Computed values

orthorhombic La2SiO4Se (Pbcm), H_i, at the allowed chemical potentials that minimize its formation energy
functional: r²SCAN with HSE06 band edges
remark: further charges may be stable
defect formation energy at mid-gap: 1.89 eV

PaCl4 (I41/amd), (112) surface, ending in Cl over Cl and Pa
functional: r²SCAN+rVV10
sphere-integrated magnetisation of the outermost protactinium atoms: 0.89 Bohr magnetons